First-principles data

| Formula | Symmetry | Method | Remark | Formation energy [eV/atom] |
|---|---|---|---|---|
| InGa4Bi | F-43m, no. 216 | rev-vdW-DF2 | - | 0.1 |
| LaCuS2 | Pnma, no. 62 | SevenNet-l3i5 (machine-learned potential) | - | -1.4 |
| YRhAl5 | P4/mmm, no. 123 | r2SCAN+SOC | - | -0.7 |
| WPtAu | P4/nmm | HSE06 hybrid DFT | doubtful: it includes the strain energy of another functional's geometry | -0.1 |
| Ba4MgZnBi4 | I222, no. 23 | DFT-LDA | doubtful: it includes the strain energy of another functional's geometry | -0.8 |
| MnFe5 | P6/mmm, no. 191 | r2SCAN meta-GGA | doubtful: it includes the strain energy of another functional's geometry | 0.8 |
| Ge3C2 | Imm2, no. 44 | r2SCAN meta-GGA | - | 0.5 |
| Sc4Ni2GaGe4 | C2/m | DFT (PBEsol) | - | -0.8 |